{"formula": "SnZnP2", "sg": "Pmc21, no. 26", "experiment": "SnZnP2 (chalcopyrite, I-42d): density = 4.53 g/cm³ (from lattice constants)", "xc": "DFT (r2SCAN)", "mass density [g/cm^3]": 4.52, "decomposition energy ΔEd (compound minus competing phases) [meV/atom]": 10, "cohesive energy of the solid [eV atom⁻¹]": 3.13}
{"formula": "(01-18) SiC surface", "sg": "P-3m1, no. 164", "experiment": "SiC (hexagonal, P63mc): mean surface energy = 3 J/m²", "xc": "DFT (r2SCAN)", "remark": "perhaps lowered by a distortion", "surface energy γ [J m-2]": 3.3}
{"formula": "InCu4Th", "sg": "F-43m, no. 216", "xc": "DFT (r2SCAN)", "mass density [g/cm^3]": 10.07, "decomposition energy ΔEd (compound minus competing phases) [meV/atom]": 116, "cohesive energy of the solid [eV atom⁻¹]": 4.12, "total density of states (TDOS) at EF [per eV per atom]": 0.60}
{"formula": "TlSi2O4", "sg": "R-3m", "xc": "DFT (r2SCAN)", "atomic volume [A^3/atom]": 20}
{"formula": "RbLa7Cu16O32", "sg": "P2", "xc": "r2SCAN+U", "atomic volume [A^3/atom]": 12}
{"formula": "AlAg2Zr2Li", "sg": "P4/mmm, no. 123", "xc": "DFT (r2SCAN)", "mass density [g/cm^3]": 6.63, "decomposition energy ΔEd (compound minus competing phases) [meV/atom]": 57, "cohesive energy of the solid [eV atom⁻¹]": 3.94, "total density of states (TDOS) at EF [per eV per atom]": 0.81}
{"formula": "Zn3Pt", "sg": "Pm-3n, no. 223", "xc": "DFT (r2SCAN)", "formation energy [eV atom⁻¹]": -0.4}
{"formula": "FeLa2LiO6", "sg": "R-3, no. 148", "xc": "HSE06+D3", "atomic volume [A^3/atom]": 11}
{"formula": "V6SiC4", "sg": "Cmcm", "xc": "DFT (r2SCAN)", "magnetization M [μB/atom]": 0.0}
{"formula": "Nb4CsO10", "sg": "C2/m, no. 12", "xc": "DFT (r2SCAN)", "mass density [g/cm^3]": 4.37, "decomposition energy ΔEd (compound minus competing phases) [meV/atom]": 77, "cohesive energy of the solid [eV atom⁻¹]": 6.42, "total density of states (TDOS) at EF [per eV per atom]": 0.14}
{"formula": "PdS2", "sg": "C2/c, no. 15", "experiment": "PdS2 (Pbca): density = 4.75 g/cm³", "xc": "r2SCAN+rVV10", "mass density [g/cm^3]": 5.27, "decomposition energy ΔEd (compound minus competing phases) [meV/atom]": 23, "cohesive energy of the solid [eV atom⁻¹]": 3.85}
{"formula": "(10-16) In3SbSe3 surface", "sg": "P3m1, no. 156", "xc": "r2SCAN+rVV10", "remark": "may be polar", "surface energy γ [J m-2]": 0.6}
{"formula": "Ba6BiSc(BO3)6", "sg": "R-3", "xc": "r2SCAN+rVV10", "mass density [g/cm^3]": 5.28, "decomposition energy ΔEd (compound minus competing phases) [meV/atom]": -7, "cohesive energy of the solid [eV atom⁻¹]": 6.42}
{"formula": "CaYAlHfO6", "sg": "P-1", "xc": "hybrid DFT (HSE06)", "computed energy gap [eV]": 6.6}
{"formula": "Mo8PtCo7Sr16O48", "sg": "P-1, no. 2", "xc": "r2SCAN+U", "computed energy gap [eV]": 1.0}
{"formula": "Li3SbAs2O9", "sg": "P-3, no. 147", "xc": "DD-r2SCANH with spin-orbit coupling", "difference between the lowest direct and fundamental band gaps (E_dir − Eg) in DD-r2SCANH [eV]": 0.11}